DFT results

## TiOsAl$_{2}$ in F$\bar{4}$3m
vdW-DF-C09 results
calculated energy gap: 0.3 eV

## Mg$_{2}$Si in P4/nmm
DFT-r2SCAN results
average DOS within approximately ±0.2 eV of the Fermi level: 0.257 states/eV per atom

## BaSrCuAs2 in Cmc21, +3% shear strain between [001] and [010]
DFT-PBEsol results
average DOS within approximately ±0.2 eV of the Fermi level: 0.610 states/eV per atom
E(ε) − E(0): 1.439 meV per atom
shear stress: 0.583 GPa

## TaPt in P4/nmm
DFT-PBEsol results
ρ × λ (directional average): 12.21 10⁻¹⁶ Ω m²
basal-plane resistivity scaling figure of merit (ρ$_{0λ}$): 10.32 10⁻¹⁶ Ω m²
product of resistivity and electron mean free path along the c direction: 19.24 10⁻¹⁶ Ω m²
ν (Hill average): 0.343